Calculated properties

optB88-vdW//r2SCAN+rVV10 gives HfCl4 adsorbed on HfO2(-111) (monoclinic, chlorinated, terminal Cl 2.3/nm², bridging Cl 6.9/nm²) (supercell area of 1.31 nm²) (remark: not checked against measurements; includes the strain of a crowded layer) an E_ads of the molecule (negative = bound) of -0.61 eV.

HSE06 on r2SCAN+rVV10 geometries predicts that a bilayer of WSSe (S-W-Se from the bottom) on MoSSe (Se-Mo-S from the bottom) in AbA CaC stacking (stacking listed bottom to top, anions in uppercase, layers strained to a common in-plane lattice constant) (remark: not checked against measurements) has a theoretical energy gap of 1.40 eV.

r2SCAN on r2SCAN+rVV10 geometries gives a surface Mo atom (bonded to 10 Mo, and to Cl and Hf of the adsorbate; 0.1 Å above the adsorbate-free surface's top heavy atom; one of 3 alike) beside the adsorbed product of the step HfCl4 → HfCl3* + Cl* on clean Mo(110) (θ = 0.89 nm⁻²) (remark: the product may have lower forms) an initial-state Bader charge of Mo (no core hole) of 0.09 e, a Q_Bader of Mo (final state, incl. core-hole charge) of -0.35 e and a difference between the highest and lowest initial-state Mo 3d5/2 shifts of like atoms of 0.07 eV.

binary-encounter-Bethe (BEB) theory on Hartree-Fock orbitals with an ωB97M-V threshold predicts that gaseous TaH2Cl (name: chlorodihydridotantalum) (remark: not checked against measurements; Hartree-Fock's electronic state may differ from DFT's) has a total electron-impact ionization cross section Q_ion(70 eV) of 9.34 Å², a total electron-impact ionization cross section Q_ion(100 eV) of 8.82 Å², a total electron-impact ionization cross section Q_ion(200 eV) of 6.75 Å², a total electron-impact ionization cross section Q_ion(500 eV) of 3.86 Å² and a total electron-impact ionization cross section Q_ion(1000 eV) of 2.32 Å².

r2SCAN+rVV10 gives a surface Si atom (bonded to 3 Si, and to O of the adsorbate; level with the adsorbate-free surface's top heavy atom) beside reacted hexafluoroacetylacetone (enol) (turned into C5H3F6O2 (with H from the slab, on Si)) on Si(100)-(2×1) with the dangling bond of every dimer atom saturated by one H (θ = 0.85 nm⁻²) (remark: other products may be lower) a smallest bonded Si–Si distance of 2.36 Å, a max. Si-Si bond distance of 2.40 Å and a Si(surface)-O(adsorbate) bond distance of 1.68 Å.

CCSD(T)//ωB97X-D3(BJ) gives the gas-phase ion-pair formation e⁻ + GaCl2(OMe) → GaCl2⁻ + OCH3⁺ (rearranged) + e⁻ (remark: not checked against measurements) a thermochemical threshold Eth(0 K) of 7.85 eV.

DFT-r2SCAN gives an O atom (bonded to 1 In and 2 Ga; 3.27 Å from the defect) at an O vacancy (charge 0; the missing O was bonded to 2 In and 2 Zn; nearest metals Zn at 1.5 Å, Zn at 1.9 Å, In at 1.9 Å, In at 2.4 Å and Ga at 3.5 Å) in a-InGaZnO4 obtained at a quenching rate of 270 K ps⁻¹ (remark: such values missed their lab check; a learned potential made the glass) a nuclear quadrupole coupling constant C_Q of ¹⁷O of 4.23 MHz and a ηQ of 0.29.

HSE06-D3(BJ)//r2SCAN+rVV10 predicts that the reaction O-H* + AlMe3 → O-AlMe2* + CH4 (AlMe3 = trimethylaluminium) at a full inhibitor layer of aniline (bound by aniline + OH* → C6H6N* + H2O; 4.5 per nm²), less one molecule per cell, on non-crystalline Al2O3 with 7.2 surface OH groups per square nanometer (supercell area of 1.11 nm²) (remark: not checked against measurements; one patch of a glass that a learned potential made; the slab has a lower form) has an ETS relative to the separated reactants of 0.10 eV, an activation energy from the adsorbed state of 1.09 eV, an ETS(inhibited) − ETS(uninhibited), each at its best site of 1.55 eV, an energy of the adsorbed products relative to the separated reactants of -1.83 eV and a ΔE_rxn (separated reactants → separated products) of -2.04 eV.

rev-vdW-DF2//r2SCAN+rVV10 gives the reaction HF(g) → HF(surface, split or whole) on OH-terminated amorphous Ta2O5 (restructured, HF uptake of 0.8 molecules nm⁻²) (cell area 1.27 nm²) (remark: not checked against measurements; one patch of a glass that a learned potential made) a mean reaction energy between zero coverage and this coverage of -1.20 eV.

DFT-r2SCAN gives an O atom (bonded to 2 In and 2 Zn; 3.12 Å from the defect) at interstitial H (charge +1; as a hydroxyl; nearest metals Zn at 2.4 Å, In at 2.5 Å, Ga at 2.6 Å, Ga at 2.9 Å and In at 2.9 Å) in amorphous mixed oxide of indium, gallium and zinc in the atomic proportions 3:1:2 (remark: not checked against measurements; a learned potential made the glass; includes a lasting rearrangement of the glass; without the cell's charged background, about 0.2 eV higher per unit of positive charge; with the core hole its sign may differ) an initial-state O 1s core-level binding energy shift relative to the O average in the defect-free film of -0.08 eV and an O 1s binding energy shift in the initial-state approximation, relative to the same atom without the defect of -0.60 eV.

ωB97M-V without VV10//ωB97X-D3(BJ) gives gaseous TaI5 (name: tantalum pentaiodide) a dipole moment of 0.02 D.

B2GP-PLYP-D3(BJ)//ωB97X-D3(BJ) predicts that the loss of OH from Te(OH)2 to give Te(OH) in the gas phase (remark: not checked against measurements) has a D_0 of 2.81 eV.